{"compound": "BP", "space_group": "F-43m, No. 216", "system": "perfect dislocation of pure screw character, 1/2⟨110⟩ dislocation, line along ⟨110⟩, most stable core structure found, dipole array with a core–core distance of 16 Å", "method": "r2SCAN meta-GGA", "remark": "not checked against measurements", "prelogarithmic elastic factor [eV/Å]": 0.862, "excess volume per unit length [Å³/Å]": 2.6}
{"compound": "InN", "space_group": "P63mc, No. 186", "system": "threading edge dislocation (TED), b = 1/3⟨11-20⟩, line direction [0001], slip plane (1-100), lowest-energy core found, dislocation dipole with 19 Å core separation", "method": "r2SCAN meta-GGA", "remark": "not checked against measurements", "prelogarithmic elastic factor [eV/Å]": 0.529, "excess volume per unit length [Å³/Å]": 0.7}
{"compound": "CdTe", "space_group": "F-43m, No. 216", "system": "90° Shockley partial dislocation, Burgers vector 1/6⟨112⟩, line along ⟨110⟩, glide plane (111), core structure: glide set, unreconstructed, dipole array with cores 22 Å apart", "method": "r2SCAN meta-GGA", "remark": "not checked against measurements", "prelogarithmic elastic factor [eV/Å]": 0.078, "excess volume per unit length (mean of the Cd and Te cores) [Å³/Å]": 1.0}
{"compound": "Ge", "space_group": "Fd-3m, No. 227", "system": "90° Lomer dislocation, Burgers vector 1/2⟨110⟩, line along ⟨110⟩, glide plane (001), core structure: 5/7 ring, dipole array with cores 20 Å apart", "method": "r2SCAN meta-GGA", "remark": "not checked against measurements; the crystal between the cell's cores is strongly sheared", "prelogarithmic elastic factor [eV/Å]": 0.581, "excess volume per unit length [Å³/Å]": 4.1}
{"compound": "AlN", "space_group": "P63mc, No. 186", "system": "basal Shockley partial with an angle of 90° between its Burgers vector and line direction, dislocation with 1/3⟨1-100⟩ Burgers vector on the (0001) slip plane, line parallel to ⟨11-20⟩, core configuration of lowest energy found, periodic dipoles with 14 Å between cores", "method": "r2SCAN meta-GGA", "remark": "not checked against measurements", "prelogarithmic elastic factor [eV/Å]": 0.283, "excess volume per unit length (mean of the Al and N cores) [Å³/Å]": 1.1}
{"compound": "GaP", "space_group": "F-43m, No. 216", "system": "90° Shockley partial dislocation, Burgers vector 1/6⟨112⟩, line along ⟨110⟩, glide plane (111), core structure: glide set, with the single-period reconstruction, dipole array with cores 19 Å apart", "method": "r2SCAN meta-GGA", "remark": "not checked against measurements", "prelogarithmic elastic factor [eV/Å]": 0.186, "excess volume per unit length (mean of the Ga and P cores) [Å³/Å]": -0.1}
{"compound": "GaSb", "space_group": "F-43m, No. 216", "system": "Frank partial at the edge of a vacancy-type faulted loop, 1/3⟨111⟩ partial dislocation, line along ⟨110⟩, fault in the (111) plane, core configuration of lowest energy found, periodic dipoles with 18 Å between cores", "method": "r2SCAN meta-GGA", "remark": "not checked against measurements", "prelogarithmic elastic factor [eV/Å]": 0.293, "excess volume per unit length (mean of the Ga and Sb cores) [Å³/Å]": 3.5}
{"compound": "Au", "space_group": "Fm-3m, No. 225", "system": "60° dislocations with b = 1/2⟨110⟩, b = 1/2⟨110⟩, line direction ⟨110⟩, slip plane (111), periodic dislocation dipole, core separation 22 Å", "method": "GGA-PBEsol", "remark": "not checked against measurements; the shear moduli aren't converged", "prelogarithmic elastic factor [eV/Å]": 0.157}